Calculated properties

| formula | space group | case | method | remark | result |
|---|---|---|---|---|---|
| alpha-germanium(II) telluride | - | interstitial ruthenium atom | HSE06 | a lower state may be missing; spin-orbit coupling matters here, and is left out; less sure for a partly filled d or f shell; a charge may not be stable; this method missed its lab check | transition level above valence band (+1/0) 0.02 eV; transition level below conduction band (+1/0) 0.71 eV; transition level above valence band (0/-1) 0.44 eV; transition level below conduction band (0/-1) 0.29 eV; transition level above valence band (-1/-2) 0.55 eV; transition level below conduction band (-1/-2) 0.18 eV |
| gas-phase dissociative electron attachment e⁻ + Hdmpd → dmpd + H⁻ | - | parent molecule: 2,4-dimethyl-1,3-pentadiene, dmpd: 2,4-dimethylpentadienyl radical | PBE0-D3(BJ)//ωB97X-D3(BJ) | not checked against measurements | thermochemical threshold energy at 0 K 2.78 eV |
| cubic molybdenum | Im-3m | S–vacancy complex, vacancies in equilibrium, under 1 bar each of H2S and H2, if no compound forms | PBEsol on rescaled r²SCAN geometries | not checked against measurements | log10 of the solubility in S atoms per host atom (100 °C) -14.0; log10 of the solubility in S atoms per host atom (400 °C) -8.2; log10 of the solubility in S atoms per host atom (800 °C) -5.3 |
| amorphous Ga-Zn oxide (Ga:Zn = 5:1) | - | H atom (no metal; nearest O at 2.75 and 2.83 Å; H at 0.746 Å) at an O vacancy holding two H (charge +1; as H2; the missing O was bonded to 3 Ga; nearest metals Ga at 1.7 Å, Ga at 2.6 Å, Ga at 2.8 Å, Ga at 2.9 Å and Ga at 3.4 Å) | r2SCAN | not checked against measurements; a learned potential made the glass; this form is never the stable one in HSE06 | isotropic ¹H hyperfine coupling 3.3 MHz; principal ¹H hyperfine value (smallest in size) 0.4 MHz; principal ¹H hyperfine value (middle in size) 1.6 MHz; principal ¹H hyperfine value (largest in size) 7.8 MHz |
| gas-phase reaction AlH2(N(CH3)2) → AlH3 + CH3NCH2 | - | - | ωB97M-V//PBE0-D3(BJ) | this method missed its lab check on main-group barriers; the saddle lies below the separated products | activation enthalpy at 298 K (one step) 160.7 kJ/mol |
| ZrO2:Sc,F (antipolar Pbca, Sc = 3.12% of cations, F = 1.56% of anions) | - | stress-free, one quasi-random Zr31ScO63F cell | r2SCAN | not checked against measurements | shortest edge of the pseudocubic cell 5.044 Å; middle edge of the pseudocubic cell 5.100 Å; longest edge of the pseudocubic cell 5.267 Å |
| the reaction Mo((CH3)3CN)2(N(CH3)2)(NH2)* → Mo((CH3)3CN)2(NH2)* + N(CH3)2* on Mo/N-terminated β-Mo2N(001) | - | - | rev-vdW-DF2 | the program warned about an electronic state | Mo-N distance in the transition state (breaking bond) 3.19 Å; magnitude of the transition state's imaginary frequency (rigid slab) 175 cm-1; net Bader charge on the adsorbate in the transition state -1.41 e; zero-point correction to the forward barrier -0.07 eV |
| initially bare Cu(111), after adding 9.1 Cl per nm² | - | one impact of a neutral 50 eV Ar atom, incident along the normal, aimed at a point 0.1 Å from the middle of the widest gap between the top atoms, on a line that passes 0.09 Å from Cu 0.5 Å below the top and 1.39 Å from Cu 2.5 Å below the top, slab at 0 K | r²SCAN molecular dynamics | not checked against measurements; the pseudopotentials make the closest collision's repulsion too high; one trajectory, not a mean | kinetic energy of the reflected Ar 5.20 eV; share of its energy that the reflected Ar keeps 10.4 %; exit angle of the reflected Ar (from the normal) 4 degrees; scattering angle of the reflected Ar (from its incident direction) 176 degrees |
| amorphous In2O3 (a-In2O3) | - | In atom (bonded to 5 O at 2.04 to 2.28 Å), defect-free, quenched sample 2 | HSE06 on r²SCAN geometries | such values missed their lab check, which had only other elements; a learned potential made the glass | quadrupole coupling C_Q of ¹¹⁵In -212 MHz |
| beta-Si3N4 | P63/m | C on Si's site, charge -2, C relaxed off the site | PBEsol | - | distance from C to N (the nearest N among the neighbors of C and of its starting site) 1.50 Å; stretching force constant between C and N (the nearest N among the neighbors of C and of its starting site) 10.7 eV/Å²; distance from C to N (the 2nd nearest N among the neighbors of C and of its starting site) 1.50 Å; stretching force constant between C and N (the 2nd nearest N among the neighbors of C and of its starting site) 10.1 eV/Å²; distance from C to N (the 3rd nearest N among the neighbors of C and of its starting site) 1.51 Å; stretching force constant between C and N (the 3rd nearest N among the neighbors of C and of its starting site) 7.9 eV/Å² |
| clean Ru(0001) | - | reaction Ru(tmm)(CO)3 → Ru(tmm)(CO)2* + CO* (Ru(tmm)(CO)3 = tricarbonyl(trimethylenemethane)ruthenium) at a full inhibitor layer of butanal (bound by butanal → C4H7O* + ½ H2; 3.8 per nm²), less one molecule per cell,, 1.57 nm² cell | r²SCAN+rVV10 | the inhibitors move aside, over an unknown barrier | Bader charge of the reacting C atom at the transition state 0.43 e |
| a-In–Ga–Zn–O with cation ratio In:Ga:Zn = 1:2:1 | - | O atom (bonded to 2 Ga and 2 Zn; 2.39 Å from the defect) at an O vacancy holding one H (charge +1; as H on metal; the missing O was bonded to 1 In, 1 Ga and 1 Zn; nearest metals Ga at 1.8 Å, In at 2.1 Å, Zn at 2.5 Å, Ga at 2.8 Å and Zn at 3.4 Å) | LAK on r²SCAN geometries | such values missed their lab check; a learned potential made the glass | quadrupole coupling C_Q of ¹⁷O -3.03 MHz |